Simulation summary

We ran r2SCAN-D4//ωB97X-D3(BJ) on the gas-phase dissociative ionization e⁻ + RuMeF2 → RuMeF + F⁺ + 2 e⁻ (remark: not checked against measurements) and found that its thermochemical threshold energy at 0 K is 22.47 eV.
When RuBr4⁻ formation by electron attachment to gas-phase RuOBr4 with loss of a neutral oxygen atom is calculated with CCSD(T)//ωB97X-D3(BJ) (remark: not checked against measurements; a large triples correction; a ground state's spin is unsure), the thermochemical threshold energy at 0 K is -0.42 eV.
When the gas-phase dissociative ionization e⁻ + SnMe2(OH)2 → SnMe2(OH) + OH⁺ + 2 e⁻ is calculated with PBE0-D3(BJ)//ωB97X-D3(BJ) (remark: not checked against measurements), the thermochemical threshold energy at 0 K is 16.86 eV.
When the gas-phase dissociative ionization e⁻ + ZnMe(CH2Ph) → ZnMe + CH2Ph⁺ + 2 e⁻ is calculated with PBE0-D3(BJ)//ωB97X-D3(BJ) (remark: not checked against measurements), the thermochemical threshold energy at 0 K is 9.77 eV.
When the gas-phase dissociative electron attachment e⁻ + PMe → P⁻ + CH3 is calculated with CCSD(T)//ωB97X-D3(BJ) (remark: not checked against measurements), the thermochemical threshold energy at 0 K is 1.93 eV.
When AlBr⁻ formation by electron attachment to gas-phase AlClBr with loss of a neutral chlorine atom is calculated with CCSD(T)//ωB97X-D3(BJ) (remark: not checked against measurements), the thermochemical threshold energy at 0 K is 2.70 eV.
We ran r2SCAN-D4//ωB97X-D3(BJ) on the gas-phase dissociative ionization e⁻ + Mg(NMe2) → Mg + NMe2⁺ + 2 e⁻ (remark: not checked against measurements; a ground state's spin is unsure; the ion is taken intact, though it has a lower isomer) and found that its thermochemical threshold energy at 0 K is 9.95 eV.
When the gas-phase dissociative ionization e⁻ + SnH2(NHMe2) → SnH(NHMe2) + H⁺ + 2 e⁻ is calculated with PBE0-D3(BJ)//ωB97X-D3(BJ) (remark: not checked against measurements), the thermochemical threshold energy at 0 K is 16.30 eV.
When the loss of F⁻ from WFCl5 on gas-phase electron attachment to leave neutral WCl5 is calculated with r2SCAN-D4//ωB97X-D3(BJ) (remark: not checked against measurements), the thermochemical threshold energy at 0 K is 0.86 eV.
We ran PBE0-D3(BJ)//ωB97X-D3(BJ) on the gas-phase dissociative electron attachment e⁻ + RhMeF2 → RhMeF + F⁻ (remark: not checked against measurements) and found that its thermochemical threshold energy at 0 K is 0.80 eV.
When the gas-phase dissociative electron attachment e⁻ + BH2(NEt2) → BH(NEt2) + H⁻ is calculated with B2GP-PLYP-D3(BJ)//ωB97X-D3(BJ) (remark: not checked against measurements), the thermochemical threshold energy at 0 K is 3.94 eV.
We ran r2SCAN-D4//ωB97X-D3(BJ) on the gas-phase EI fragmentation SbClBr2 + e⁻ → [SbClBr]⁺ + Br + 2e⁻ (remark: not checked against measurements) and found that its thermochemical threshold energy at 0 K is 11.03 eV.
We ran PBE0-D3(BJ)//ωB97X-D3(BJ) on the Mg(O2CH)⁺ + O2CH⁻ channel in the electron-impact ion-pair dissociation of gas-phase Mg(O2CH)2 (remark: not checked against measurements) and found that its thermochemical threshold energy at 0 K is 9.10 eV.
When the gas-phase reaction e + MoSF4 → MoSF3 + F⁺ + 2e is calculated with CCSD(T)//ωB97X-D3(BJ) (remark: not checked against measurements; some of this molecule's thresholds have a large triples correction), the thermochemical threshold energy at 0 K is 21.79 eV.
We ran r2SCAN-D4//ωB97X-D3(BJ) on the loss of F⁻ from GaF(NH2) on gas-phase electron attachment to leave neutral Ga(NH2) (remark: not checked against measurements) and found that its thermochemical threshold energy at 0 K is 0.40 eV.
When the gas-phase EI fragmentation SiFBr3 + e⁻ → [SiBr3]⁺ + F + 2e⁻ is calculated with CCSD(T)//ωB97X-D3(BJ) (remark: not checked against measurements), the thermochemical threshold energy at 0 K is 14.03 eV.
We ran ωB97M-V//ωB97X-D3(BJ) on the gas-phase dissociative ionization e⁻ + GaF3(CO) → GaF2(CO)⁺ + F + 2 e⁻ (remark: not checked against measurements) and found that its thermochemical threshold energy at 0 K is 13.52 eV.
We ran CCSD(T)//ωB97X-D3(BJ) on the gas-phase dissociative ionization e⁻ + Si(nPr)F2 → SiF2 + nPr⁺ (rearranged) + 2 e⁻ (remark: not checked against measurements) and found that its thermochemical threshold energy at 0 K is 8.89 eV.
When WCl5⁻ formation from gaseous WCl5(AsH3) by electron-induced dipolar dissociation with loss of AsH3⁺ is calculated with ωB97M-V//ωB97X-D3(BJ) (remark: not checked against measurements; far from the other functionals), the thermochemical threshold energy at 0 K is 6.61 eV.
We ran ωB97M-V//ωB97X-D3(BJ) on the gas-phase EI fragmentation pathway Ni(CO)3(OH2) + e⁻ → [Ni(CO)3]⁺ + H2O + 2e⁻ (remark: not checked against measurements; far from the other functionals; the double hybrid and the other functionals disagree) and found that its thermochemical threshold energy at 0 K is 7.74 eV.
When the gas-phase dissociative ionization e⁻ + SeMe → Se⁺ + CH3 + 2 e⁻ is calculated with r2SCAN-D4//ωB97X-D3(BJ) (remark: not checked against measurements), the thermochemical threshold energy at 0 K is 12.40 eV.
We ran r2SCAN-D4//ωB97X-D3(BJ) on the gas-phase dissociative ionization e⁻ + Al(vinyl)3 → Al(vinyl)2 + C2H3⁺ + 2 e⁻ (remark: not checked against measurements) and found that its thermochemical threshold energy at 0 K is 12.40 eV.
We ran PBE0-D3(BJ)//ωB97X-D3(BJ) on the gas-phase dissociative electron attachment e⁻ + BH2(tBu) → BH(tBu) + H⁻ (remark: not checked against measurements) and found that its thermochemical threshold energy at 0 K is 3.69 eV.
When the gas-phase dissociative electron attachment e⁻ + MgCp(SH) → Mg(SH) + Cp⁻ is calculated with PBE0-D3(BJ)//ωB97X-D3(BJ) (remark: not checked against measurements), the thermochemical threshold energy at 0 K is 1.72 eV.
When the gas-phase dissociative ionization e⁻ + Te(CF3)2 → Te(CF3)⁺ + CF3 + 2 e⁻ is calculated with ωB97M-V//ωB97X-D3(BJ) (remark: not checked against measurements), the thermochemical threshold energy at 0 K is 11.46 eV.
When YI2⁻ formation by electron attachment to gas-phase YI3 with loss of a neutral iodine atom is calculated with PBE0-D3(BJ)//ωB97X-D3(BJ) (remark: not checked against measurements), the thermochemical threshold energy at 0 K is 2.30 eV.
We ran r2SCAN-D4//ωB97X-D3(BJ) on the gas-phase ion-pair formation e⁻ + NEtMe2 → NEtMe⁺ (rearranged) + CH3⁻ + e⁻ (parent molecule: ethyldimethylamine) (remark: not checked against measurements) and found that its thermochemical threshold energy at 0 K is 8.34 eV.
We ran PBE0-D3(BJ)//ωB97X-D3(BJ) on the gas-phase dissociative electron attachment e⁻ + MoOCl(OiPr) → MoCl(OiPr) + O⁻ (remark: not checked against measurements) and found that its thermochemical threshold energy at 0 K is 5.16 eV.
When the gas-phase dissociative ionization e⁻ + RuH4 → RuH3 + H⁺ + 2 e⁻ is calculated with B2GP-PLYP-D3(BJ)//ωB97X-D3(BJ) (remark: not checked against measurements), the thermochemical threshold energy at 0 K is 16.52 eV.
We ran CCSD(T)//ωB97X-D3(BJ) on the gas-phase dissociative electron attachment e⁻ + GeMe(OH)2 → Ge(OH)2⁻ + CH3 (remark: not checked against measurements) and found that its thermochemical threshold energy at 0 K is 0.91 eV.
When the loss of Cl⁻ from NiCl2(PH3) on gas-phase electron attachment to leave neutral NiCl(PH3) is calculated with r2SCAN-D4//ωB97X-D3(BJ) (remark: not checked against measurements), the thermochemical threshold energy at 0 K is -0.42 eV.
We ran B2GP-PLYP-D3(BJ)//ωB97X-D3(BJ) on the gas-phase EI fragmentation ZrCl4 + e⁻ → [ZrCl3]⁺ + Cl + 2e⁻ (remark: not checked against measurements) and found that its thermochemical threshold energy at 0 K is 12.76 eV.